First-principles data

## parallel-plate capacitor of wurtzite-type Al₀.₆₇Sc₀.₃₃N(0001) with both Pt(111) plates grounded, 8 cation planes thick, ordered alloy with zigzag chains of the rarer cation, fcc Pt strained to fit the film, abrupt single-domain model, with 2/3 N added for each outermost cation at its top interface, polarized away from the top interface, at the interface that the polarization points away from
r²SCAN+rVV10 results
remark: not checked against measurements; an electrode reconstructed
areal density of Sc(film)–Pt(electrode) contacts: 7.2 per nm²
minimum Sc(film)–Pt(electrode) interatomic distance d_min: 3.22 Å
interatomic distance averaged over Sc(film)···Pt(electrode) contacts: 3.40 Å